Relaxed structures from a DFT study of EtSH adsorbed on bare Si(111), with adatoms and rest atoms (2×2)

They can include metastable forms and reference structures, such as a clean host or a free molecule. Learned potentials proposed many of the starting structures, and made any amorphous part.

A slab (C2H18SSi75), relaxed in r2SCAN+rVV10 with the first 36 atoms held:
96
Lattice="13.3149 0 0 -6.6574 11.531 0 0 0 31" pbc="T T F"
H 2.221 0.004 5
H 8.894 0.004 5.002
H 5.543 1.939 5.002
H 12.199 1.91 5.002
H 2.236 3.848 5.002
H 8.879 3.847 5
H -1.115 5.782 5.002
H 5.541 5.754 5.002
H -4.421 7.691 5.002
H 2.221 7.691 5
H -1.116 9.598 5.002
H 5.543 9.626 5.002
Si 2.219 0 6.497
Si 8.877 0 6.497
Si -1.11 1.922 6.497
Si 5.548 1.922 6.497
Si 2.219 3.844 6.497
Si 8.877 3.844 6.497
Si -1.11 5.766 6.497
Si 5.548 5.766 6.497
Si -4.438 7.687 6.497
Si 2.219 7.687 6.497
Si -1.11 9.609 6.497
Si 5.548 9.609 6.497
Si 0 0 7.282
Si 6.657 0 7.282
Si 3.329 1.922 7.282
Si 9.986 1.922 7.282
Si 0 3.844 7.282
Si 6.657 3.844 7.282
Si -3.329 5.766 7.282
Si 3.329 5.766 7.282
Si 0 7.687 7.282
Si 6.657 7.687 7.282
Si -3.329 9.609 7.282
Si 3.329 9.609 7.282
Si 3.297 1.859 9.63
Si 9.954 1.987 9.629
Si 6.73 3.849 9.629
Si 9.955 5.712 9.616
Si 3.291 5.827 9.63
Si 0.069 7.689 9.615
Si 3.29 9.55 9.63
Si -3.361 9.669 9.616
Si -6.585 11.529 9.629
Si 6.657 0 9.67
Si 0.002 3.845 9.669
Si 6.658 7.689 9.67
Si -2.215 7.691 10.05
Si 11.097 0.001 10.067
Si 4.439 3.845 10.068
Si 1.103 1.935 10.517
Si 7.76 1.91 10.515
Si -2.203 3.851 10.516
Si 1.098 5.756 10.52
Si 7.766 5.784 10.519
Si 4.452 7.689 10.52
Si 1.098 9.621 10.522
Si 7.765 9.594 10.521
Si -2.203 11.526 10.522
Si 11.098 0.004 12.339
Si 4.443 3.85 12.34
Si -2.214 7.693 12.284
Si 1.184 1.801 12.924
Si 7.834 2.038 12.921
Si 10.961 3.858 12.919
Si 7.848 5.658 12.925
Si 1.167 5.891 12.925
Si 4.296 7.691 12.927
Si 1.169 9.485 12.929
Si -5.468 9.725 12.926
Si -2.359 11.522 12.928
Si 12.152 1.837 13.449
Si 2.325 3.85 13.449
Si 5.49 2.011 13.452
Si 5.502 5.678 13.454
Si -1.186 5.897 13.462
Si -4.283 7.692 13.46
Si -1.184 9.486 13.472
Si 5.5 9.704 13.451
Si 2.326 11.526 13.452
Si 2.219 -0.001 14.033
Si 8.878 3.842 14.012
Si 2.214 7.686 14.033
Si 11.098 0.003 14.733
Si 4.438 3.845 14.735
Si -2.22 7.691 14.761
H -3.014 5.29 16.347
H 8.256 6.764 16.43
H 8.003 5.226 17.24
C -3.275 5.852 17.248
S -2.332 7.428 17.234
C 8.557 6.164 17.291
H -1.089 6.914 17.292
H -2.944 5.302 18.129
H 8.281 6.692 18.204

A slab (C2H18SSi75), relaxed in r2SCAN+rVV10 with the first 36 atoms held:
96
Lattice="13.3149 0 0 -6.6574 11.531 0 0 0 31" pbc="T T F"
H 2.221 0.004 5
H 8.894 0.004 5.002
H 5.543 1.939 5.002
H 12.199 1.91 5.002
H 2.236 3.848 5.002
H 8.879 3.847 5
H -1.115 5.782 5.002
H 5.541 5.754 5.002
H -4.421 7.691 5.002
H 2.221 7.691 5
H -1.116 9.598 5.002
H 5.543 9.626 5.002
Si 2.219 0 6.497
Si 8.877 0 6.497
Si -1.11 1.922 6.497
Si 5.548 1.922 6.497
Si 2.219 3.844 6.497
Si 8.877 3.844 6.497
Si -1.11 5.766 6.497
Si 5.548 5.766 6.497
Si -4.438 7.687 6.497
Si 2.219 7.687 6.497
Si -1.11 9.609 6.497
Si 5.548 9.609 6.497
Si 0 0 7.282
Si 6.657 0 7.282
Si 3.329 1.922 7.282
Si 9.986 1.922 7.282
Si 0 3.844 7.282
Si 6.657 3.844 7.282
Si -3.329 5.766 7.282
Si 3.329 5.766 7.282
Si 0 7.687 7.282
Si 6.657 7.687 7.282
Si -3.329 9.609 7.282
Si 3.329 9.609 7.282
Si 0.071 0 9.628
Si 3.297 1.859 9.63
Si 9.953 1.987 9.629
Si 6.729 3.846 9.628
Si 9.956 5.712 9.616
Si 3.289 5.827 9.63
Si 0.07 7.69 9.616
Si 3.288 9.551 9.631
Si -3.36 9.669 9.616
Si 6.658 0.002 9.672
Si 0.001 3.846 9.67
Si 6.657 7.689 9.667
Si -2.214 7.692 10.05
Si 11.096 0.001 10.069
Si 4.438 3.845 10.068
Si 1.103 1.936 10.518
Si 7.761 1.912 10.523
Si -2.204 3.85 10.518
Si 1.097 5.757 10.523
Si 7.763 5.781 10.51
Si 4.452 7.689 10.517
Si 1.096 9.621 10.527
Si 7.763 9.596 10.514
Si -2.203 11.527 10.523
Si 11.093 0.004 12.34
Si 4.438 3.846 12.34
Si -2.209 7.691 12.285
Si 1.18 1.802 12.925
Si 7.837 2.047 12.933
Si 10.959 3.859 12.922
Si 7.843 5.654 12.91
Si 1.167 5.893 12.93
Si 4.294 7.691 12.923
Si 1.166 9.485 12.936
Si -5.471 9.725 12.915
Si -2.356 11.52 12.93
Si 5.5 5.677 13.448
Si -4.292 7.687 13.433
Si 5.5 9.703 13.449
Si 12.149 1.837 13.451
Si 5.49 2.012 13.455
Si 2.323 3.85 13.451
Si -1.187 5.894 13.465
Si -1.189 9.48 13.479
Si 2.323 11.528 13.456
Si 8.879 3.858 14.027
Si 2.218 7.687 14.035
Si -4.44 11.527 14.027
Si 11.098 0.002 14.735
Si 4.438 3.846 14.734
Si -2.252 7.671 14.762
H 8.576 6.538 16.206
H -4.874 9.079 16.271
H 7.025 8.329 17.006
C 8.774 7.107 17.117
C 8.102 8.466 17.11
H -2.374 6.04 17.153
S -2.725 7.337 17.228
H 8.488 6.508 17.982
H -5.023 9.012 18.034

A slab (C2H18SSi75), relaxed in r2SCAN+rVV10 with the first 36 atoms held:
96
Lattice="13.3149 0 0 -6.6574 11.531 0 0 0 31" pbc="T T F"
H 2.221 0.004 5
H 8.894 0.004 5.002
H 5.543 1.939 5.002
H 12.199 1.91 5.002
H 2.236 3.848 5.002
H 8.879 3.847 5
H -1.115 5.782 5.002
H 5.541 5.754 5.002
H -4.421 7.691 5.002
H 2.221 7.691 5
H -1.116 9.598 5.002
H 5.543 9.626 5.002
Si 2.219 0 6.497
Si 8.877 0 6.497
Si -1.11 1.922 6.497
Si 5.548 1.922 6.497
Si 2.219 3.844 6.497
Si 8.877 3.844 6.497
Si -1.11 5.766 6.497
Si 5.548 5.766 6.497
Si -4.438 7.687 6.497
Si 2.219 7.687 6.497
Si -1.11 9.609 6.497
Si 5.548 9.609 6.497
Si 0 0 7.282
Si 6.657 0 7.282
Si 3.329 1.922 7.282
Si 9.986 1.922 7.282
Si 0 3.844 7.282
Si 6.657 3.844 7.282
Si -3.329 5.766 7.282
Si 3.329 5.766 7.282
Si 0 7.687 7.282
Si 6.657 7.687 7.282
Si -3.329 9.609 7.282
Si 3.329 9.609 7.282
Si 0.078 0.001 9.623
Si 6.634 0.017 9.644
Si 3.308 1.835 9.644
Si 9.974 2.002 9.638
Si -0.005 3.817 9.646
Si 6.721 3.842 9.614
Si 3.32 5.823 9.606
Si 9.981 5.751 9.642
Si -0.001 7.689 9.628
Si -3.341 9.638 9.648
Si 3.32 9.555 9.607
Si 6.64 7.701 9.678
Si 11.106 0.008 10.065
Si 4.438 3.832 10.064
Si -2.246 7.695 10.34
Si 1.116 5.737 10.365
Si 1.117 9.64 10.367
Si 1.112 1.929 10.525
Si 7.767 1.909 10.479
Si -2.189 3.88 10.549
Si 7.758 5.778 10.454
Si 7.764 9.605 10.508
Si 4.425 7.688 10.557
Si -2.197 11.501 10.582
Si 11.123 0.014 12.337
Si 4.434 3.805 12.335
Si -2.199 7.69 12.65
Si 1.153 5.758 12.697
Si 1.138 9.607 12.7
Si 7.73 5.762 12.828
Si 1.206 1.76 12.936
Si 7.792 1.967 12.875
Si -5.517 9.731 12.898
Si -2.151 3.912 12.982
Si 4.269 7.693 13.009
Si -2.276 11.449 13.025
Si 2.329 3.815 13.409
Si 2.355 11.52 13.411
Si 12.181 1.8 13.475
Si 5.471 2.002 13.471
Si 5.436 5.644 13.476
Si -4.422 7.713 13.533
Si 5.478 9.718 13.477
Si 8.899 3.889 13.636
Si -0.978 5.944 13.651
Si 1.985 7.685 13.689
Si -0.998 9.454 13.651
Si -4.418 11.491 14.033
Si 4.411 3.832 14.753
Si 4.427 11.524 14.756
H 8.811 3.877 15.126
Si -0.036 7.706 15.343
H 6.844 7.406 15.571
S -4.056 7.554 15.639
H 7.351 9.81 16.201
C 7.564 7.661 16.354
C 7.275 9.023 16.953
H 7.515 6.873 17.107
H 6.266 9.04 17.374
H -5.331 9.258 17.747

A slab (C2H18SSi75), relaxed in r2SCAN+rVV10 with the first 36 atoms held:
96
Lattice="13.3149 0 0 -6.6574 11.531 0 0 0 31" pbc="T T F"
H 2.221 0.004 5
H 8.894 0.004 5.002
H 5.543 1.939 5.002
H 12.199 1.91 5.002
H 2.236 3.848 5.002
H 8.879 3.847 5
H -1.115 5.782 5.002
H 5.541 5.754 5.002
H -4.421 7.691 5.002
H 2.221 7.691 5
H -1.116 9.598 5.002
H 5.543 9.626 5.002
Si 2.219 0 6.497
Si 8.877 0 6.497
Si -1.11 1.922 6.497
Si 5.548 1.922 6.497
Si 2.219 3.844 6.497
Si 8.877 3.844 6.497
Si -1.11 5.766 6.497
Si 5.548 5.766 6.497
Si -4.438 7.687 6.497
Si 2.219 7.687 6.497
Si -1.11 9.609 6.497
Si 5.548 9.609 6.497
Si 0 0 7.282
Si 6.657 0 7.282
Si 3.329 1.922 7.282
Si 9.986 1.922 7.282
Si 0 3.844 7.282
Si 6.657 3.844 7.282
Si -3.329 5.766 7.282
Si 3.329 5.766 7.282
Si 0 7.687 7.282
Si 6.657 7.687 7.282
Si -3.329 9.609 7.282
Si 3.329 9.609 7.282
Si 3.296 1.86 9.628
Si 9.955 1.988 9.63
Si 6.73 3.851 9.63
Si 9.951 5.707 9.615
Si 3.291 5.828 9.63
Si 0.067 7.689 9.616
Si 3.291 9.55 9.628
Si -3.36 9.665 9.616
Si -6.585 11.529 9.63
Si 6.659 0.003 9.668
Si 0 3.847 9.67
Si 6.658 7.689 9.671
Si -2.219 7.683 10.048
Si 11.096 0.001 10.068
Si 4.439 3.845 10.068
Si 1.103 1.937 10.516
Si 7.761 1.912 10.517
Si -2.203 3.852 10.524
Si 1.098 5.758 10.522
Si 7.765 5.785 10.524
Si 4.453 7.689 10.521
Si 1.099 9.622 10.516
Si 7.766 9.595 10.52
Si -2.204 11.528 10.514
Si 11.1 0.008 12.339
Si 4.443 3.853 12.34
Si -2.22 7.686 12.281
Si 1.179 1.812 12.923
Si 7.84 2.05 12.924
Si 10.957 3.863 12.932
Si 7.851 5.659 12.932
Si 1.169 5.896 12.929
Si 4.296 7.694 12.929
Si 1.171 9.49 12.919
Si -5.468 9.723 12.925
Si -2.353 11.525 12.916
Si 8.982 0 13.448
Si 5.495 2.014 13.45
Si -1.184 9.482 13.44
Si 12.149 1.841 13.453
Si 2.327 3.856 13.452
Si 5.503 5.68 13.453
Si -1.181 5.9 13.474
Si -4.282 7.693 13.476
Si 5.5 9.707 13.453
Si 2.222 0.007 14.012
Si 8.877 3.849 14.035
Si 2.213 7.696 14.032
Si 11.096 0.004 14.734
Si 4.44 3.848 14.735
Si -2.204 7.705 14.761
H -3.485 9.863 16.335
H -1.078 10.616 16.254
H 4.536 0.251 17.063
C -1.696 10.779 17.138
S -2.249 8.027 17.217
C -2.826 9.775 17.206
H -0.926 8.262 17.308
H -1.064 10.735 18.026
H -3.428 9.889 18.107

A slab (C2H18SSi75), relaxed in r2SCAN+rVV10 with the first 36 atoms held:
96
Lattice="13.3149 0 0 -6.6574 11.531 0 0 0 31" pbc="T T F"
H 2.221 0.004 5
H 8.894 0.004 5.002
H 5.543 1.939 5.002
H 12.199 1.91 5.002
H 2.236 3.848 5.002
H 8.879 3.847 5
H -1.115 5.782 5.002
H 5.541 5.754 5.002
H -4.421 7.691 5.002
H 2.221 7.691 5
H -1.116 9.598 5.002
H 5.543 9.626 5.002
Si 2.219 0 6.497
Si 8.877 0 6.497
Si -1.11 1.922 6.497
Si 5.548 1.922 6.497
Si 2.219 3.844 6.497
Si 8.877 3.844 6.497
Si -1.11 5.766 6.497
Si 5.548 5.766 6.497
Si -4.438 7.687 6.497
Si 2.219 7.687 6.497
Si -1.11 9.609 6.497
Si 5.548 9.609 6.497
Si 0 0 7.282
Si 6.657 0 7.282
Si 3.329 1.922 7.282
Si 9.986 1.922 7.282
Si 0 3.844 7.282
Si 6.657 3.844 7.282
Si -3.329 5.766 7.282
Si 3.329 5.766 7.282
Si 0 7.687 7.282
Si 6.657 7.687 7.282
Si -3.329 9.609 7.282
Si 3.329 9.609 7.282
Si 0.072 0.004 9.628
Si 3.298 1.867 9.616
Si 9.947 1.983 9.63
Si 6.73 3.846 9.614
Si 9.946 5.707 9.63
Si 3.299 5.823 9.616
Si 0.072 7.688 9.628
Si 3.296 9.546 9.63
Si -3.361 9.675 9.63
Si 6.658 0.003 9.671
Si -0.001 3.846 9.667
Si 6.658 7.689 9.672
Si 4.446 3.845 10.045
Si 11.096 0.001 10.069
Si -2.219 7.688 10.068
Si 4.454 0.007 10.521
Si 1.106 1.938 10.513
Si 7.755 1.913 10.525
Si -2.206 3.845 10.517
Si 1.107 5.753 10.512
Si 7.753 5.778 10.526
Si 4.454 7.682 10.522
Si 1.103 9.623 10.518
Si 7.761 9.6 10.523
Si 11.096 0.005 12.34
Si 4.45 3.848 12.279
Si -2.222 7.694 12.34
Si 4.3 0.017 12.927
Si 1.188 1.814 12.914
Si 7.824 2.051 12.933
Si 10.951 3.848 12.923
Si 7.824 5.643 12.935
Si 1.186 5.88 12.912
Si 4.302 7.678 12.929
Si 1.178 9.494 12.926
Si -5.478 9.737 12.933
Si 12.158 1.836 13.448
Si 2.372 3.847 13.429
Si -1.158 5.86 13.448
Si 8.982 0.009 13.454
Si 5.47 2.052 13.473
Si 5.469 5.638 13.476
Si -4.335 7.686 13.455
Si -1.168 9.526 13.453
Si 5.491 9.701 13.455
Si 2.22 0.017 14.032
Si 8.875 3.847 14.036
Si 2.215 7.685 14.02
Si 11.097 0.005 14.735
Si -2.218 7.69 14.735
Si 4.412 3.836 14.757
H 1.191 3.533 16.156
H 2.642 5.606 16.312
H 0.369 4.864 16.973
H 3.346 2.659 17.137
C 1.199 4.16 17.051
S 3.98 3.846 17.208
C 2.496 4.935 17.164
H 1.032 3.527 17.924
H 2.544 5.525 18.079

A slab (C2H18SSi75), relaxed in r2SCAN+rVV10 with the first 36 atoms held:
96
Lattice="13.3149 0 0 -6.6574 11.531 0 0 0 31" pbc="T T F"
H 2.221 0.004 5
H 8.894 0.004 5.002
H 5.543 1.939 5.002
H 12.199 1.91 5.002
H 2.236 3.848 5.002
H 8.879 3.847 5
H -1.115 5.782 5.002
H 5.541 5.754 5.002
H -4.421 7.691 5.002
H 2.221 7.691 5
H -1.116 9.598 5.002
H 5.543 9.626 5.002
Si 2.219 0 6.497
Si 8.877 0 6.497
Si -1.11 1.922 6.497
Si 5.548 1.922 6.497
Si 2.219 3.844 6.497
Si 8.877 3.844 6.497
Si -1.11 5.766 6.497
Si 5.548 5.766 6.497
Si -4.438 7.687 6.497
Si 2.219 7.687 6.497
Si -1.11 9.609 6.497
Si 5.548 9.609 6.497
Si 0 0 7.282
Si 6.657 0 7.282
Si 3.329 1.922 7.282
Si 9.986 1.922 7.282
Si 0 3.844 7.282
Si 6.657 3.844 7.282
Si -3.329 5.766 7.282
Si 3.329 5.766 7.282
Si 0 7.687 7.282
Si 6.657 7.687 7.282
Si -3.329 9.609 7.282
Si 3.329 9.609 7.282
Si 0.073 -0.001 9.63
Si 3.295 1.862 9.627
Si 9.957 1.989 9.631
Si 6.731 3.851 9.63
Si 9.952 5.705 9.615
Si 3.291 5.828 9.63
Si 0.066 7.688 9.616
Si 3.293 9.55 9.627
Si -3.36 9.666 9.616
Si 6.66 0.004 9.667
Si 0.002 3.846 9.673
Si 6.659 7.689 9.671
Si -2.221 7.682 10.047
Si 11.097 0.002 10.069
Si 4.439 3.845 10.069
Si 4.454 -0.001 10.509
Si 1.104 1.935 10.523
Si 7.762 1.913 10.516
Si -2.201 3.853 10.527
Si 1.098 5.758 10.523
Si 7.766 5.785 10.525
Si 4.454 7.689 10.52
Si 1.101 9.622 10.51
Si 7.765 9.596 10.52
Si 11.103 0.012 12.34
Si 4.442 3.855 12.341
Si -2.221 7.686 12.281
Si 1.187 1.803 12.933
Si 7.841 2.051 12.923
Si 10.961 3.865 12.937
Si 7.853 5.659 12.934
Si 1.169 5.895 12.931
Si 4.302 7.695 12.927
Si 1.173 9.492 12.91
Si -5.466 9.726 12.926
Si -2.352 11.527 12.909
Si 8.983 0.002 13.447
Si 5.496 2.015 13.447
Si -1.181 9.487 13.425
Si 12.154 1.841 13.456
Si 2.328 3.853 13.456
Si 5.505 5.679 13.454
Si -1.181 5.907 13.477
Si -4.285 7.697 13.474
Si 5.503 9.709 13.453
Si 8.879 3.848 14.037
Si 2.216 7.699 14.024
Si -4.423 11.527 14.03
Si 11.097 0.004 14.735
Si 4.443 3.846 14.735
Si -2.209 7.731 14.758
H -1.222 10.906 16.099
H 0.107 8.758 16.288
H 0.32 11.157 16.92
H -2.869 9.289 17.044
C -0.652 10.667 16.999
C -0.447 9.172 17.136
S -2.035 8.242 17.202
H -1.176 11.081 17.862
H 0.078 8.909 18.053

A slab (C2H18SSi75), relaxed in r2SCAN+rVV10 with the first 36 atoms held:
96
Lattice="13.3149 0 0 -6.6574 11.531 0 0 0 31" pbc="T T F"
H 2.221 0.004 5
H 8.894 0.004 5.002
H 5.543 1.939 5.002
H 12.199 1.91 5.002
H 2.236 3.848 5.002
H 8.879 3.847 5
H -1.115 5.782 5.002
H 5.541 5.754 5.002
H -4.421 7.691 5.002
H 2.221 7.691 5
H -1.116 9.598 5.002
H 5.543 9.626 5.002
Si 2.219 0 6.497
Si 8.877 0 6.497
Si -1.11 1.922 6.497
Si 5.548 1.922 6.497
Si 2.219 3.844 6.497
Si 8.877 3.844 6.497
Si -1.11 5.766 6.497
Si 5.548 5.766 6.497
Si -4.438 7.687 6.497
Si 2.219 7.687 6.497
Si -1.11 9.609 6.497
Si 5.548 9.609 6.497
Si 0 0 7.282
Si 6.657 0 7.282
Si 3.329 1.922 7.282
Si 9.986 1.922 7.282
Si 0 3.844 7.282
Si 6.657 3.844 7.282
Si -3.329 5.766 7.282
Si 3.329 5.766 7.282
Si 0 7.687 7.282
Si 6.657 7.687 7.282
Si -3.329 9.609 7.282
Si 3.329 9.609 7.282
Si 3.305 1.865 9.627
Si 9.955 1.993 9.632
Si 6.734 3.853 9.633
Si 9.956 5.715 9.616
Si 3.285 5.829 9.632
Si 0.061 7.689 9.616
Si 3.286 9.549 9.631
Si -3.352 9.653 9.611
Si -6.594 11.524 9.629
Si -0.009 3.861 9.667
Si 6.655 7.676 9.668
Si 0.012 11.529 9.667
Si 11.089 0.001 10.07
Si 4.442 3.852 10.071
Si -2.216 7.684 10.076
Si 1.099 1.943 10.477
Si 7.76 1.913 10.519
Si -2.208 3.854 10.533
Si 1.096 5.762 10.534
Si 7.771 5.783 10.535
Si 4.451 7.69 10.52
Si 1.096 9.616 10.531
Si 7.767 9.585 10.497
Si -2.197 11.522 10.494
Si 11.083 0.009 12.342
Si 4.444 3.866 12.343
Si -2.216 7.689 12.303
Si 1.117 1.916 12.872
Si 7.85 2.055 12.927
Si 10.959 3.896 12.942
Si 7.86 5.663 12.945
Si 1.132 5.91 12.944
Si 4.287 7.685 12.929
Si 1.152 9.483 12.937
Si -5.518 9.591 12.899
Si -2.213 11.497 12.893
Si 12.108 1.851 13.463
Si 5.507 2.039 13.46
Si 2.333 3.894 13.466
Si 5.512 5.685 13.454
Si -1.212 5.939 13.522
Si -4.229 7.655 13.54
Si -1.185 9.416 13.534
Si 5.469 9.706 13.464
Si 2.31 11.524 13.45
Si 2.223 0 13.625
Si 8.88 3.849 14.038
Si 2.213 7.693 14.032
Si 11.078 0.006 14.744
Si 4.446 3.859 14.745
Si -2.231 7.676 14.958
H 2.216 0.015 15.119
H 0.014 5.817 16.43
H 0.043 8.334 16.652
S -2.261 7.716 17.084
C 0.147 6.301 17.4
C -0.443 7.697 17.396
H 1.22 6.353 17.601
H -0.325 5.677 18.159
H -0.331 8.182 18.366

A slab (C2H18SSi75), relaxed in r2SCAN+rVV10 with the first 36 atoms held:
96
Lattice="13.3149 0 0 -6.6574 11.531 0 0 0 31" pbc="T T F"
H 2.221 0.004 5
H 8.894 0.004 5.002
H 5.543 1.939 5.002
H 12.199 1.91 5.002
H 2.236 3.848 5.002
H 8.879 3.847 5
H -1.115 5.782 5.002
H 5.541 5.754 5.002
H -4.421 7.691 5.002
H 2.221 7.691 5
H -1.116 9.598 5.002
H 5.543 9.626 5.002
Si 2.219 0 6.497
Si 8.877 0 6.497
Si -1.11 1.922 6.497
Si 5.548 1.922 6.497
Si 2.219 3.844 6.497
Si 8.877 3.844 6.497
Si -1.11 5.766 6.497
Si 5.548 5.766 6.497
Si -4.438 7.687 6.497
Si 2.219 7.687 6.497
Si -1.11 9.609 6.497
Si 5.548 9.609 6.497
Si 0 0 7.282
Si 6.657 0 7.282
Si 3.329 1.922 7.282
Si 9.986 1.922 7.282
Si 0 3.844 7.282
Si 6.657 3.844 7.282
Si -3.329 5.766 7.282
Si 3.329 5.766 7.282
Si 0 7.687 7.282
Si 6.657 7.687 7.282
Si -3.329 9.609 7.282
Si 3.329 9.609 7.282
Si 3.305 1.865 9.628
Si 9.956 1.994 9.633
Si 6.733 3.852 9.631
Si 9.958 5.715 9.616
Si 3.284 5.829 9.633
Si 0.064 7.689 9.615
Si 3.285 9.549 9.632
Si -3.35 9.651 9.612
Si -6.595 11.526 9.627
Si -0.008 3.862 9.666
Si 6.654 7.677 9.666
Si 0.012 11.528 9.667
Si 11.088 0.001 10.071
Si 4.442 3.851 10.071
Si -2.211 7.682 10.078
Si 1.098 1.944 10.477
Si 7.76 1.912 10.519
Si -2.206 3.856 10.535
Si 1.095 5.762 10.537
Si 7.771 5.782 10.529
Si 4.451 7.69 10.52
Si 1.095 9.616 10.536
Si 7.766 9.587 10.491
Si -2.197 11.521 10.495
Si 11.079 0.01 12.343
Si 4.443 3.866 12.343
Si -2.209 7.689 12.305
Si 1.115 1.918 12.873
Si 7.848 2.053 12.927
Si 10.961 3.9 12.945
Si 7.857 5.664 12.935
Si 1.134 5.912 12.948
Si 4.284 7.685 12.928
Si 1.149 9.482 12.945
Si -5.522 9.593 12.89
Si -2.213 11.495 12.894
Si 12.107 1.851 13.465
Si 5.505 2.039 13.461
Si 2.334 3.895 13.465
Si 5.511 5.687 13.454
Si -1.21 5.941 13.539
Si -4.233 7.658 13.513
Si -1.189 9.414 13.546
Si 5.467 9.706 13.464
Si 2.309 11.524 13.453
Si 2.222 -0.001 13.621
Si 8.877 3.852 14.032
Si 2.214 7.693 14.038
Si 11.078 0.006 14.746
Si 4.447 3.859 14.745
Si -2.247 7.668 14.965
H 2.212 0.01 15.116
H 8.321 6.275 16.273
H -4.499 8.75 16.532
S -2.425 7.646 17.095
C 8.226 6.781 17.236
C -4.218 8.02 17.293
H 7.176 7.055 17.379
H 8.506 6.068 18.012
H -4.284 8.515 18.264
